DFT results

In2SeS (P-3m1, no. 164), 2D sheet, number of layers: 1; r2SCAN (remark: doubtful); ionization potential 6.41 eV
(11-20) wurtzite AlN surface (P63mc, no. 186), film thickness 6.3 Å; PBE; ionization potential 5.83 eV [measured: AlN (P63mc): ionisation energy = 9.5 eV (air-exposed epitaxial film, unchanged after sputter and anneal, synchrotron ARUPS)]